Calculated properties

hexagonal MnN₂W in P6₃/mmc, hexagonal, point defect Sb_W, 1 in every 8 substituted / GGA-PBEsol / length of lattice vector a 2.849 angstrom / c-axis length 10.65 angstrom / average distance from the dopant site to its 6 nearest neighbors 2.318 angstrom / relative change in volume per atom 2.097 %
trigonal S₈Ta₂VW in P3m1, trigonal / r2SCAN+D3(BJ) / length of lattice vector a 3.251 angstrom / c-axis length 24.45 angstrom
hexagonal ZrP in P63/mmc / r²SCAN / length of lattice vector a 3.710 angstrom / c-axis length 12.56 angstrom; vs experiment: a = 3.677, c = 12.53 Å (β, γ'-MoC type)
monoclinic ClCoSe in C2/m, monoclinic / r2SCAN+rVV10 / length of lattice vector a 12.55 angstrom / cell parameter along the b axis 3.341 angstrom / c-axis length 6.000 angstrom / volumetric mass density 5.090 g/cc / average distance from each atom to its closest neighbor 2.324 angstrom / mean interatomic distance between chlorine and its 3 nearest neighbouring atoms 2.356 angstrom
monoclinic ordered BeSiP₀.₅As₁.₅ in C2, monoclinic, point defect Ge_As (site 1 of 2), 16.7% Ge-doped / r²SCAN / length of lattice vector a 11.72 angstrom / cell parameter along the b axis 5.300 angstrom / c-axis length 5.262 angstrom / average distance from the dopant site to its 4 nearest neighbors 2.328 angstrom / relative change in volume per atom 0.323 %
YSeO3F in P21/c, S substituting for Se, 1 in 4 / r²SCAN / length of lattice vector a 6.546 angstrom / cell parameter along the b axis 6.901 angstrom / c-axis length 7.202 angstrom / average distance from the dopant site to its 3 nearest neighbors 1.555 angstrom / relative change in volume per atom -0.659 %
monoclinic Al₄C₃NTi₈ in P2/m, monoclinic / r²SCAN / length of lattice vector a 5.267 angstrom / cell parameter along the b axis 3.042 angstrom / c-axis length 13.64 angstrom
monoclinic ordered InAs₀.₆Sb₀.₄ in C2/m, monoclinic / r²SCAN / length of lattice vector a 13.02 angstrom / cell parameter along the b axis 5.846 angstrom / c-axis length 9.207 angstrom
B20 NiSi in P213, Nb substituting for Si, 1 in 16 / r²SCAN / length of lattice vector a 4.502 angstrom / average distance from the dopant site to its 7 nearest neighbors 2.650 angstrom / relative change in volume per atom 2.419 %
Ga6AlP5As2 in Cm / HSE / length of lattice vector a 12.96 angstrom / cell parameter along the b axis 3.910 angstrom / c-axis length 11.72 angstrom
hexagonal OSrTeZn in P6₃mc, hexagonal / HSE / length of lattice vector a 4.183 angstrom / c-axis length 12.47 angstrom / volumetric mass density 5.214 g/cc / average distance from each atom to its closest neighbor 2.234 angstrom / shortest interatomic distance 1.897 angstrom
tetragonal Co₃ScTi₂ in P4/mmm, tetragonal / r²SCAN / length of lattice vector a 3.026 angstrom / c-axis length 9.209 angstrom
orthorhombic barium zirconate in Imma, orthorhombic, point defect Sc_Zr, 1 in every 8 substituted / GGA-PBEsol / length of lattice vector a 5.906 angstrom / cell parameter along the b axis 8.346 angstrom / c-axis length 5.913 angstrom / average distance from the dopant site to its 6 nearest neighbors 2.105 angstrom / relative change in volume per atom -0.014 %
orthorhombic AlBInP₃ in Pmn2₁, orthorhombic / HSE / length of lattice vector a 3.701 angstrom / cell parameter along the b axis 11.43 angstrom / c-axis length 5.269 angstrom / volumetric mass density 3.658 g/cc / average distance from each atom to its closest neighbor 2.180 angstrom / shortest interatomic distance 1.981 angstrom
NpTe in Fm-3m, Br substituting for Te, 1 in 16 / GGA-PBEsol / length of lattice vector a 6.079 angstrom / average distance from the dopant site to its 6 nearest neighbors 2.974 angstrom / relative change in volume per atom -0.978 %
hexagonal GaN₂Ti₃ in P6₃/mmc, hexagonal, point defect Mn_Ti (3-fold site), 1 in every 24 substituted / r²SCAN / length of lattice vector a 2.998 angstrom / c-axis length 18.10 angstrom / average distance from the dopant site to its 3 nearest neighbors 2.121 angstrom / relative change in volume per atom -0.087 %
orthorhombic AlTaW₂ in Immm, orthorhombic / GGA-PBEsol / length of lattice vector a 4.488 angstrom / cell parameter along the b axis 4.492 angstrom / c-axis length 6.283 angstrom / volumetric mass density 15.09 g/cc / average distance from each atom to its closest neighbor 2.739 angstrom / mean interatomic distance between tantalum and its 8 nearest neighbouring atoms 2.740 angstrom
trigonal Mo₂N₄TaW in P3̄m1, trigonal, point defect Ti_Mo, 1 in every 8 substituted / r²SCAN / length of lattice vector a 2.853 angstrom / c-axis length 11.52 angstrom / average distance from the dopant site to its 6 nearest neighbors 2.136 angstrom / relative change in volume per atom -0.363 %
monoclinic BS₄SrY in P2₁/m, monoclinic, point defect Ge_B, 1 in every 4 substituted / r²SCAN / length of lattice vector a 6.311 angstrom / cell parameter along the b axis 6.365 angstrom / c-axis length 7.967 angstrom / average distance from the dopant site to its 4 nearest neighbors 2.269 angstrom / relative change in volume per atom 3.670 %
tetragonal PtTaZn₂ in P4mm, tetragonal / r²SCAN / length of lattice vector a 2.861 angstrom / c-axis length 7.308 angstrom
orthorhombic MoSe₄V in Pmma, orthorhombic, point defect Cl_Se (next to 1 Mo and 2 V), 12.5% Cl-doped / rVV10 / length of lattice vector a 12.88 angstrom / cell parameter along the b axis 3.334 angstrom / c-axis length 5.805 angstrom / average distance from the dopant site to its 3 nearest neighbors 2.474 angstrom / relative change in volume per atom -1.382 %
monoclinic ordered Ba₀.₂₅Sr₀.₅Ca₀.₂₅Se in P2/m, monoclinic / r²SCAN / length of lattice vector a 7.710 angstrom / cell parameter along the b axis 4.452 angstrom / c-axis length 7.720 angstrom
rhombohedral Ag₄Mn₃Te₈ in R3̄m, rhombohedral, point defect Al_Mn, 1 in every 6 substituted / r²SCAN / length of lattice vector a 8.194 angstrom / c-axis length 21.08 angstrom / average distance from the dopant site to its 6 nearest neighbors 2.798 angstrom / relative change in volume per atom 0.580 %
triclinic As₆GaIn₆N in P1, triclinic / GGA-PBEsol / length of lattice vector a 4.158 angstrom / cell parameter along the b axis 4.158 angstrom / c-axis length 23.93 angstrom
cubic Hf₂IrMn in Fm3̄m, cubic / GGA-PBEsol / length of lattice vector a 6.362 angstrom
tetragonal Au₃GeSn₄Sr₂ in P4̄m2, tetragonal / GGA-PBEsol / length of lattice vector a 4.672 angstrom / c-axis length 11.38 angstrom
RhCo3Al4 in P4/mmm / r²SCAN / length of lattice vector a 2.868 angstrom / c-axis length 11.44 angstrom
tetragonal CaMgP₄Si₂ in I4̄, tetragonal / GGA-PBEsol / length of lattice vector a 6.311 angstrom / c-axis length 8.246 angstrom / volumetric mass density 2.472 g/cc / average distance from each atom to its closest neighbor 2.348 angstrom / shortest interatomic distance 2.216 angstrom
tetragonal As₄BeMgSn₂ in I4̄, tetragonal / HSE / length of lattice vector a 5.803 angstrom / c-axis length 11.75 angstrom / volumetric mass density 4.786 g/cc / average distance from each atom to its closest neighbor 2.411 angstrom / shortest interatomic distance 2.292 angstrom
Ca5Sn3H in Fmmm / r²SCAN / length of lattice vector a 11.56 angstrom / cell parameter along the b axis 11.56 angstrom / c-axis length 14.92 angstrom
cubic GeV₇ in Pm3̄, cubic, point defect Al_Ge, 1 in every 4 substituted / r²SCAN / length of lattice vector a 4.745 angstrom / average distance from the dopant site to its 12 nearest neighbors 2.678 angstrom / relative change in volume per atom 0.333 %
tetragonal Fe₂MnNiPt₂ in P4/mmm, tetragonal / r²SCAN (remark: not the ground state) / length of lattice vector a 3.899 angstrom / c-axis length 10.62 angstrom